Relaxed structures from a DFT study of O on P's site at the Ga core of the 30° Shockley partial in GaP (F-43m)

They can include metastable forms and reference structures, such as a clean host or a free molecule. Learned potentials proposed many of the starting structures, and made any amorphous part.

The defect in the dipole's cell (Ga288OP287, charge -1), relaxed in r2SCAN:
576
Lattice="20.6184 -18.908 0.9328 19.5518 18.908 -0.8187 0 0 15.4207" pbc="T T T"
P 12.015 9.05 -0.354
Ga 27.626 9.829 -0.266
P 16.539 5.894 -0.179
Ga 25.45 6.67 -0.179
P 18.743 9.032 -0.165
P 25.416 9.029 -0.194
Ga 14.256 9.846 -0.248
Ga 20.971 9.815 -0.153
P 14.272 12.218 -0.246
Ga 16.513 13.003 -0.163
P 21.081 2.74 -0.057
Ga 16.606 3.538 -0.108
Ga 23.3 3.526 -0.074
P 23.231 5.885 -0.135
Ga 18.772 6.673 -0.143
P 20.969 12.175 -0.13
Ga 23.189 12.958 -0.149
P 23.209 15.318 -0.083
P 16.561 15.367 -0.106
Ga 18.803 16.149 -0.051
P 12.476 -0.441 0.142
Ga 14.634 0.396 0.055
Ga 21.2 0.381 0.056
Ga 25.853 -2.744 0.229
Ga 12.498 -2.808 0.279
P 30.425 -3.452 0.391
Ga 10.319 -6.058 0.455
Ga 30.41 -5.832 0.473
P 10.349 -3.742 0.457
P 8.072 -6.736 0.573
Ga 5.86 -2.791 0.684
Ga 32.678 -2.662 0.786
P 5.898 -0.413 0.818
Ga 3.745 0.421 0.915
P 39.535 -0.388 1.006
Ga 37.277 0.4 0.991
P 4.052 2.77 1.149
P 32.824 -0.329 1.226
Ga 6.321 3.541 1.215
P 6.381 5.903 1.315
Ga 33.152 3.631 1.468
P 33.19 5.978 1.504
Ga 8.636 6.662 1.496
P 9.212 -0.601 1.615
P 10.987 2.697 1.623
P 30.947 2.888 1.648
Ga 28.763 6.739 1.64
P 28.745 9.085 1.648
Ga 10.894 9.862 1.551
Ga 13.216 3.531 1.731
P 13.163 5.892 1.653
P 26.567 5.9 1.743
Ga 15.403 6.683 1.728
P 15.384 9.047 1.693
Ga 24.307 9.809 1.742
P 17.734 2.743 1.843
Ga 26.629 3.533 1.802
P 19.893 5.884 1.793
Ga 22.118 6.667 1.792
P 22.085 9.027 1.771
Ga 17.62 9.831 1.751
P 17.628 12.195 1.768
P 24.297 12.168 1.762
Ga 19.86 12.977 1.8
P 28.874 -0.396 1.941
P 24.417 2.744 1.86
Ga 19.96 3.526 1.859
P 19.904 15.34 1.867
Ga 22.131 16.133 1.865
P 15.662 -0.4 2.036
P 22.344 -0.404 1.986
Ga 11.306 0.374 1.995
Ga 17.877 0.389 1.998
Ga 24.562 0.384 1.959
P 17.983 -16.147 2.111
Ga 20.207 -15.354 2.078
P 20.245 -3.543 2.11
Ga 15.786 -2.759 2.135
Ga 22.473 -2.761 2.113
P 20.287 -12.989 2.162
Ga 15.858 -12.179 2.227
Ga 22.517 -12.203 2.172
P 22.548 -9.839 2.202
Ga 24.784 -9.056 2.244
Ga 18.09 -9.043 2.205
P 18.073 -6.683 2.189
P 24.781 -6.693 2.22
Ga 20.298 -5.902 2.172
P 13.578 -3.559 2.224
P 26.979 -3.541 2.205
Ga 29.211 -2.712 2.246
P 15.869 -9.82 2.251
Ga 13.617 -5.92 2.267
Ga 27.017 -5.9 2.288
Ga 9.191 -2.89 2.308
Ga 30.929 0.616 2.276
P 29.279 -9.866 2.387
Ga 11.422 -9.071 2.384
P 11.408 -6.72 2.405
P 31.534 -6.669 2.433
Ga 6.96 -5.962 2.514
Ga 33.784 -5.899 2.617
P 6.975 -3.609 2.558
Ga 7.206 0.391 2.625
P 33.833 -3.539 2.682
Ga 36.095 -2.766 2.784
P 2.692 -0.404 2.835
Ga 0.476 0.402 2.867
P 36.315 -0.41 2.982
Ga 34.126 0.369 3.093
P 7.494 2.709 3.13
P 34.237 2.76 3.346
Ga 9.776 3.444 3.474
P 9.772 5.833 3.455
Ga 32.095 6.731 3.452
P 12.016 9.039 3.503
Ga 29.894 3.692 3.588
P 29.86 6.02 3.567
Ga 12.013 6.662 3.556
Ga 14.259 9.826 3.612
Ga 27.638 9.833 3.595
P 14.279 12.19 3.622
P 14.355 2.74 3.702
P 27.734 2.754 3.732
Ga 16.596 3.526 3.748
P 16.533 5.885 3.671
P 23.238 5.887 3.721
Ga 18.767 6.671 3.709
Ga 25.458 6.676 3.676
P 18.743 9.032 3.681
P 25.421 9.037 3.663
Ga 20.972 9.818 3.697
P 20.978 12.182 3.717
Ga 16.52 12.973 3.704
Ga 23.203 12.97 3.701
P 21.088 2.741 3.798
Ga 23.306 3.525 3.783
P 16.572 15.333 3.78
P 23.252 15.336 3.762
Ga 18.808 16.13 3.815
P 19.023 -0.402 3.92
P 25.615 -0.409 3.938
Ga 14.483 0.39 3.933
Ga 21.237 0.384 3.91
Ga 27.811 0.371 3.888
P 21.315 -16.142 3.999
Ga 23.555 -15.346 4.014
Ga 19.127 -2.76 4.03
P 12.236 -0.418 4.04
Ga 16.889 -15.352 4.061
P 16.957 -12.984 4.137
P 23.634 -12.985 4.102
Ga 19.177 -12.199 4.099
P 19.199 -9.834 4.129
Ga 21.426 -9.051 4.126
P 21.414 -6.69 4.11
Ga 16.96 -5.906 4.119
Ga 23.647 -5.91 4.133
P 23.595 -3.552 4.066
P 16.911 -3.547 4.059
Ga 12.444 -2.772 4.139
Ga 25.827 -2.76 4.102
Ga 25.876 -12.203 4.166
P 25.914 -9.837 4.185
Ga 14.762 -9.05 4.192
P 14.743 -6.694 4.18
P 28.174 -6.672 4.24
P 30.443 -3.448 4.238
P 12.547 -9.834 4.284
Ga 28.159 -9.048 4.289
Ga 10.264 -5.903 4.322
Ga 30.416 -5.834 4.326
P 10.224 -3.509 4.328
P 8.063 -6.718 4.433
Ga 5.93 -2.789 4.529
Ga 32.738 -2.731 4.624
P 6.169 -0.421 4.623
Ga 3.914 0.396 4.73
Ga 31.013 0.625 4.75
P 39.569 -0.409 4.906
P 33.069 -0.416 5.048
Ga 37.368 0.397 4.957
P 4.077 2.757 4.993
Ga 6.336 3.528 5.054
P 6.389 5.895 5.16
Ga 33.191 3.601 5.309
Ga 8.639 6.659 5.344
P 33.21 5.952 5.353
Ga 10.894 9.857 5.405
P 10.942 2.671 5.502
P 30.994 2.866 5.47
P 13.151 5.87 5.513
Ga 28.768 6.722 5.525
P 15.389 9.016 5.544
P 28.747 9.072 5.513
Ga 13.195 3.503 5.596
P 19.891 5.887 5.646
P 26.564 5.899 5.603
Ga 15.398 6.657 5.582
Ga 22.116 6.667 5.644
P 22.079 9.027 5.625
Ga 17.625 9.809 5.606
Ga 24.301 9.806 5.596
P 17.645 12.169 5.623
P 24.287 12.165 5.622
P 17.737 2.745 5.695
P 24.415 2.742 5.722
Ga 19.962 3.528 5.712
Ga 26.626 3.535 5.651
Ga 19.872 12.966 5.653
P 19.929 15.327 5.717
Ga 22.151 16.133 5.707
P 15.682 -0.405 5.834
P 29.085 -0.343 5.786
Ga 17.892 0.39 5.821
Ga 20.21 -15.347 5.941
P 22.331 -0.406 5.87
Ga 24.544 0.382 5.865
P 17.987 -16.143 5.976
P 20.286 -12.984 6.02
Ga 22.516 -12.194 6.03
Ga 20.295 -5.905 6.033
P 13.581 -3.567 6.046
P 20.241 -3.545 5.974
Ga 15.787 -2.764 5.976
Ga 22.468 -2.764 5.979
Ga 11.175 0.364 6.043
Ga 15.869 -12.185 6.085
P 15.871 -9.826 6.112
P 22.549 -9.832 6.057
Ga 18.091 -9.046 6.064
Ga 24.786 -9.049 6.101
P 18.071 -6.686 6.051
P 24.788 -6.685 6.075
Ga 13.621 -5.927 6.109
Ga 27.029 -5.888 6.142
P 27.004 -3.523 6.056
Ga 29.246 -2.685 6.098
P 29.28 -9.87 6.24
Ga 11.424 -9.084 6.215
P 11.41 -6.731 6.2
P 31.532 -6.674 6.289
Ga 6.949 -5.969 6.381
Ga 9.155 -2.886 6.375
Ga 33.787 -5.922 6.481
P 6.946 -3.621 6.452
P 33.835 -3.564 6.552
P 2.758 -0.403 6.637
Ga 36.091 -2.773 6.655
Ga 0.553 0.401 6.701
Ga 7.069 0.407 6.679
P 36.276 -0.412 6.883
Ga 34.068 0.412 7.014
P 7.454 2.735 7.007
P 9.149 -0.593 7.059
P 34.235 2.773 7.227
Ga 9.751 3.462 7.343
P 9.762 5.843 7.314
Ga 32.104 6.698 7.314
P 29.888 5.926 7.423
Ga 12.008 6.661 7.411
P 12.015 9.036 7.357
Ga 27.623 9.829 7.445
Ga 29.925 3.555 7.454
P 16.537 5.893 7.532
Ga 25.448 6.668 7.533
P 18.74 9.032 7.545
P 25.412 9.028 7.516
Ga 14.269 9.796 7.459
P 14.303 12.148 7.459
P 14.377 2.74 7.555
P 27.73 2.766 7.586
Ga 16.604 3.537 7.602
Ga 23.301 3.524 7.641
P 23.229 5.885 7.577
Ga 18.769 6.673 7.567
Ga 20.968 9.814 7.556
P 20.967 12.175 7.582
Ga 16.537 12.953 7.552
Ga 23.187 12.959 7.562
P 16.615 15.309 7.613
P 23.207 15.32 7.629
Ga 27.968 0.419 7.725
P 21.081 2.74 7.656
Ga 18.843 16.126 7.663
P 18.985 -0.4 7.784
P 25.732 -0.392 7.781
Ga 14.631 0.395 7.765
Ga 21.207 0.381 7.779
P 21.328 -16.142 7.852
Ga 16.897 -15.357 7.934
Ga 23.566 -15.347 7.861
P 16.893 -3.545 7.918
P 23.614 -3.541 7.921
Ga 19.112 -2.759 7.888
P 12.473 -0.442 7.851
P 16.96 -12.989 7.999
P 23.637 -12.986 7.951
Ga 19.179 -12.201 7.96
Ga 25.882 -12.213 8.015
P 19.203 -9.836 7.986
P 25.914 -9.844 8.038
Ga 21.43 -9.049 7.984
P 14.727 -6.695 8.038
P 21.423 -6.687 7.965
Ga 16.947 -5.907 7.977
Ga 23.656 -5.902 7.989
Ga 12.495 -2.808 7.989
Ga 25.851 -2.748 7.955
P 12.533 -9.843 8.141
Ga 14.751 -9.057 8.05
Ga 28.157 -9.054 8.143
P 28.169 -6.678 8.095
P 30.423 -3.464 8.098
Ga 10.315 -6.056 8.165
Ga 30.408 -5.844 8.182
P 10.345 -3.74 8.167
P 8.069 -6.736 8.283
Ga 5.858 -2.79 8.396
Ga 32.703 -2.731 8.467
P 5.896 -0.412 8.532
Ga 3.743 0.421 8.634
P 39.646 -0.413 8.745
P 32.848 -0.398 8.846
Ga 37.441 0.385 8.788
P 4.049 2.77 8.862
Ga 6.319 3.54 8.926
P 6.379 5.902 9.027
Ga 33.186 3.531 9.242
P 33.213 5.904 9.222
Ga 8.634 6.659 9.207
P 9.209 -0.599 9.323
P 10.985 2.696 9.333
Ga 28.768 6.725 9.344
Ga 10.892 9.853 9.26
P 30.976 2.825 9.4
Ga 13.215 3.529 9.442
P 13.162 5.889 9.365
Ga 15.403 6.675 9.445
P 15.386 9.035 9.416
P 28.746 9.075 9.351
Ga 26.632 3.533 9.524
P 19.889 5.887 9.505
P 26.567 5.899 9.453
Ga 22.114 6.669 9.502
P 22.081 9.028 9.482
Ga 17.622 9.82 9.471
Ga 24.303 9.81 9.451
P 17.633 12.181 9.498
P 24.294 12.169 9.472
Ga 19.863 12.969 9.52
P 17.731 2.745 9.554
P 24.422 2.742 9.573
Ga 19.957 3.528 9.569
P 19.911 15.33 9.597
Ga 22.135 16.129 9.586
P 15.658 -0.4 9.746
P 22.366 -0.401 9.707
P 29.017 -0.362 9.719
Ga 11.303 0.373 9.704
Ga 17.872 0.39 9.708
Ga 24.595 0.383 9.697
P 17.995 -16.157 9.84
Ga 20.215 -15.354 9.801
P 20.248 -3.543 9.822
Ga 15.784 -2.759 9.845
Ga 22.476 -2.76 9.829
P 20.29 -12.991 9.877
Ga 15.862 -12.202 9.948
Ga 22.52 -12.201 9.886
P 22.551 -9.837 9.913
Ga 18.088 -9.052 9.918
P 18.073 -6.689 9.901
P 24.788 -6.687 9.931
Ga 20.297 -5.904 9.885
P 13.576 -3.56 9.933
P 27.001 -3.528 9.916
P 15.87 -9.838 9.963
Ga 24.787 -9.051 9.956
Ga 13.615 -5.921 9.976
Ga 27.027 -5.889 9.999
Ga 9.188 -2.887 10.018
Ga 29.244 -2.699 9.977
P 29.277 -9.871 10.098
Ga 11.421 -9.073 10.088
P 11.406 -6.722 10.111
P 31.535 -6.68 10.139
Ga 6.956 -5.96 10.223
Ga 31.109 0.595 10.23
Ga 33.804 -5.974 10.301
P 6.972 -3.607 10.27
P 33.896 -3.645 10.309
Ga 7.205 0.391 10.338
Ga 36.137 -2.816 10.482
P 2.711 -0.409 10.568
Ga 0.502 0.396 10.625
P 36.376 -0.464 10.686
Ga 34.125 0.09 10.767
P 7.494 2.709 10.841
P 34.213 2.586 11.131
Ga 32.1 6.725 11.143
Ga 9.776 3.444 11.185
P 9.773 5.833 11.167
P 12.014 9.04 11.215
Ga 29.902 3.69 11.303
P 29.865 6.018 11.269
Ga 12.013 6.663 11.268
Ga 14.257 9.829 11.333
Ga 27.636 9.834 11.295
P 14.272 12.193 11.346
P 14.354 2.741 11.413
P 27.742 2.763 11.449
P 16.531 5.887 11.39
P 23.236 5.889 11.428
Ga 18.766 6.671 11.424
Ga 25.455 6.679 11.383
P 18.742 9.032 11.402
P 25.42 9.039 11.369
Ga 20.971 9.818 11.413
P 20.978 12.18 11.437
Ga 16.513 12.976 11.428
Ga 23.203 12.968 11.416
P 21.086 2.743 11.506
Ga 16.594 3.528 11.461
Ga 23.303 3.528 11.491
P 16.557 15.333 11.518
P 23.253 15.334 11.482
Ga 18.793 16.13 11.536
P 19.019 -0.401 11.626
Ga 14.48 0.391 11.643
Ga 21.231 0.385 11.614
P 21.32 -16.143 11.722
Ga 23.558 -15.344 11.731
Ga 19.126 -2.759 11.74
P 12.234 -0.417 11.749
P 25.697 -0.392 11.665
Ga 27.926 0.388 11.653
Ga 16.845 -15.42 11.8
P 23.636 -12.982 11.816
Ga 19.164 -12.22 11.814
P 19.195 -9.848 11.841
Ga 21.424 -9.055 11.837
P 21.419 -6.691 11.82
Ga 16.959 -5.906 11.828
Ga 23.653 -5.904 11.844
P 16.91 -3.547 11.768
P 23.612 -3.543 11.777
Ga 12.443 -2.771 11.848
Ga 25.85 -2.748 11.815
P 16.944 -13.029 11.854
Ga 25.879 -12.198 11.878
P 25.92 -9.83 11.896
Ga 14.761 -9.05 11.898
P 14.743 -6.694 11.887
P 28.191 -6.655 11.947
P 30.497 -3.411 11.938
P 12.548 -9.838 11.981
Ga 28.166 -9.036 11.998
Ga 10.262 -5.901 12.027
Ga 30.435 -5.801 12.03
P 10.223 -3.507 12.036
P 8.063 -6.718 12.138
O 33.379 -0.953 12.102
Ga 5.931 -2.79 12.244
Ga 32.855 -2.708 12.176
P 6.176 -0.422 12.341
Ga 3.924 0.394 12.455
P 39.527 -0.409 12.636
Ga 37.297 0.375 12.718
P 4.082 2.757 12.708
Ga 31.526 0.577 12.808
Ga 6.339 3.531 12.767
P 6.391 5.898 12.87
Ga 33.17 3.648 13.038
P 33.211 5.99 13.051
Ga 8.641 6.665 13.054
Ga 10.894 9.87 13.113
P 10.944 2.672 13.214
P 30.977 2.906 13.189
P 13.152 5.874 13.225
Ga 28.764 6.737 13.22
P 28.745 9.083 13.214
Ga 13.196 3.506 13.308
P 26.562 5.907 13.308
Ga 15.396 6.669 13.3
P 15.384 9.032 13.269
P 22.082 9.026 13.337
Ga 17.621 9.818 13.325
Ga 24.303 9.806 13.307
P 17.636 12.179 13.347
P 24.29 12.163 13.333
P 17.737 2.745 13.405
P 24.411 2.745 13.426
Ga 19.962 3.528 13.421
Ga 26.621 3.544 13.358
P 19.892 5.886 13.358
Ga 22.118 6.667 13.354
Ga 19.865 12.971 13.37
P 19.915 15.332 13.438
Ga 22.141 16.134 13.423
P 15.68 -0.404 13.542
P 29.253 -0.293 13.534
Ga 17.888 0.39 13.527
P 22.327 -0.405 13.566
Ga 24.537 0.384 13.551
P 17.982 -16.159 13.706
Ga 20.201 -15.351 13.658
P 20.284 -12.987 13.734
Ga 22.514 -12.193 13.741
Ga 20.298 -5.902 13.741
P 20.244 -3.543 13.681
Ga 15.787 -2.763 13.684
Ga 22.47 -2.761 13.683
Ga 15.871 -12.173 13.787
P 15.875 -9.816 13.817
P 22.552 -9.829 13.767
Ga 18.093 -9.041 13.772
Ga 24.79 -9.042 13.811
P 18.073 -6.682 13.759
P 24.8 -6.676 13.784
Ga 13.621 -5.924 13.815
Ga 27.043 -5.871 13.848
P 13.58 -3.564 13.755
P 27.037 -3.504 13.762
Ga 29.286 -2.64 13.8
Ga 11.177 0.365 13.755
P 29.282 -9.863 13.95
Ga 11.422 -9.077 13.911
P 11.41 -6.726 13.903
P 31.527 -6.659 13.996
Ga 6.952 -5.972 14.09
Ga 9.158 -2.887 14.086
Ga 33.76 -5.854 14.179
P 6.95 -3.624 14.163
P 33.783 -3.479 14.243
Ga 36.023 -2.686 14.35
P 2.741 -0.402 14.352
Ga 0.526 0.396 14.418
Ga 7.078 0.408 14.392
P 35.949 -0.319 14.526
Ga 33.508 0.544 14.512
P 7.458 2.738 14.718
P 9.155 -0.594 14.772
P 34.205 2.826 14.951
P 9.766 5.849 15.023
Ga 32.091 6.736 15.005
Ga 9.754 3.466 15.054
Ga 29.901 3.617 15.131
P 29.872 5.974 15.128
Ga 12.01 6.672 15.121
P 14.378 2.741 15.266
P 27.723 2.771 15.285
Ga 27.933 0.409 15.359
P 18.981 -0.401 15.489
P 25.7 -0.39 15.463
P 21.329 -16.145 15.562
Ga 16.868 -15.338 15.641
Ga 23.566 -15.347 15.571
P 16.893 -3.542 15.626
P 23.616 -3.541 15.625
Ga 19.113 -2.758 15.595
P 16.956 -12.972 15.704
P 23.638 -12.985 15.66
Ga 19.175 -12.192 15.669
Ga 25.882 -12.21 15.725
P 19.205 -9.829 15.695
P 25.916 -9.841 15.748
Ga 21.431 -9.046 15.693
P 14.728 -6.686 15.746
P 21.425 -6.685 15.674
Ga 16.949 -5.902 15.685
Ga 23.658 -5.901 15.696
P 12.529 -9.813 15.843
Ga 14.752 -9.046 15.755
P 28.171 -6.672 15.806
Ga 28.159 -9.048 15.852
